DFT results

1. Cd1 Mn1 O2 (space group R-3m), biaxial ε∥ = -1.2%, (0001) plane: AM05 calculated electronic band gap 0.00 eV
2. Ba1 Ge2 Mg1 O8 Sr2 (space group P-3m1): r²SCAN (remark: without LO-TO splitting) ω_max(Γ) 835 cm⁻¹
3. Al2 As1 In1 Sb2 (space group Cm): GW (G₀W₀@LDA) calculated electronic band gap 0.98 eV
4. CuAu-ordered In0.5Ga0.5Sb (space group P-4m2): WC bulk modulus B0 46 GPa